Simulation summary

compound, system, theory, remark, result
α-quartz SiO2(10-10) with 7.6 vicinal silanols per nm², "ordered monolayer of the aminosilane C10H17NSi (O-H* + R-SiMe2(NMe2) → O-SiMe2R* + HNMe2, R = phenyl), grafting density 2.55 molecules/nm², 2 per simulation cell", rev-vdW-DF2, this kind of calculation missed its lab check; such changes were mostly too negative, "change in work function on coating (the step in the vacuum level, with no band bending) -1.14 eV"
clean (10-10) facet of AlN, "ordered monolayer of the amine C12H27N (R-NH2 → RNH2*, R = dodecyl), grafting density 2.59 molecules/nm², 2 per simulation cell", BEEF-vdW on rev-vdW-DF2 geometries, "this kind of calculation missed its lab check; such changes were mostly too negative; protons moved, so the layer isn't quite the equation's product", "change in work function on coating (the step in the vacuum level, with no band bending) -0.85 eV"
bare Ni(111), "ordered monolayer of the phosphonic acid C11H25O3P (R-PO(OH)2 → RPO3H* + ½ H2, R = undecyl), 4.81 molecules per nm², 1 per cell", optB88-vdW on rev-vdW-DF2 geometries, this kind of calculation missed its lab check; such changes were mostly too negative; noisy by about 0.05 eV, change in work function on coating -1.28 eV
pristine Al(111), "ordered monolayer of the phosphonic acid C4H11O3P (R-PO(OH)2 → RPO3* + H2, R = butyl), grafting density 4.15 molecules/nm², 2 per simulation cell", rev-vdW-DF2, this kind of calculation missed its lab check; such changes were mostly too negative; a thicker slab binds a little more weakly, change in work function on coating -1.13 eV
bare Rh(111), "ordered monolayer of the sulfonic acid C8H18O3S (R-SO3H → RSO3* + ½ H2, R = octyl), 4.02 molecules per nm², 1 per cell", r2SCAN+rVV10 on rev-vdW-DF2 geometries, this kind of calculation missed its lab check; such changes were mostly too negative, change in work function on coating -2.58 eV
clean (100) facet of ZrN, "ordered monolayer of the carboxylic acid C19H38O2 (R-COOH → RCOO* + ½ H2, R = octadecyl), grafting density 3.18 molecules/nm², 1 per simulation cell", r2SCAN+rVV10 on rev-vdW-DF2 geometries, this kind of calculation missed its lab check; such changes were mostly too negative, change in work function on coating 0.26 eV
clean rutile SnO₂(110), "ordered monolayer of the carboxylic acid C7HF5O2 (R-COOH → RCOO* + H*, R = pentafluorophenyl, H* on a surface anion), grafting density 3.11 molecules/nm², 2 per simulation cell", r2SCAN+rVV10 on rev-vdW-DF2 geometries, this kind of calculation missed its lab check; sensitive to the slab's thickness; such changes were mostly too negative, "change in work function on coating (the step in the vacuum level, with no band bending) -0.71 eV"
clean (100) facet of MgO, "ordered monolayer of the amine C18H39N (R-NH2 → RNH2*, R = octadecyl), grafting density 3.25 molecules/nm², 2 per simulation cell", BEEF-vdW on rev-vdW-DF2 geometries, this kind of calculation missed its lab check; such changes were mostly too negative, "change in work function on coating (the step in the vacuum level, with no band bending) -1.26 eV"
pristine Cu(110), "ordered monolayer of the amine C4H11N (R-NH2 → RNH2*, R = butyl), grafting density 3.72 molecules/nm², 1 per simulation cell", BEEF-vdW on rev-vdW-DF2 geometries, this kind of calculation missed its lab check; such changes were mostly too negative; a thicker slab binds a little more weakly, change in work function on coating -2.04 eV
pristine Ag(111), "ordered monolayer of the amine C10H6F17N (R-NH2 → RNH2*, R = 1H,1H,2H,2H-perfluorodecyl), grafting density 3.47 molecules/nm², 1 per simulation cell", optB88-vdW on rev-vdW-DF2 geometries, this kind of calculation missed its lab check; such changes were mostly too negative; noisy by about 0.05 eV, change in work function on coating -1.19 eV
clean (10-10) facet of GaN, "ordered monolayer of the amine C6H7N (R-NH2 → RNH2*, R = phenyl), grafting density 2.43 molecules/nm², 2 per simulation cell", BEEF-vdW on rev-vdW-DF2 geometries, "this kind of calculation missed its lab check; such changes were mostly too negative; protons moved, so the layer isn't quite the equation's product", "change in work function on coating (the step in the vacuum level, with no band bending) -0.95 eV"
"bare tetragonal SrTiO3(001), TiO2-ended", "ordered monolayer of C6H6O (R-OH → RO* + H*, R = phenyl, H* on a surface anion), grafting density 4.95 molecules/nm², 3 per simulation cell", BEEF-vdW on rev-vdW-DF2 geometries, this kind of calculation missed its lab check; such changes were mostly too negative, "change in work function on coating (the step in the vacuum level, with no band bending) -0.45 eV"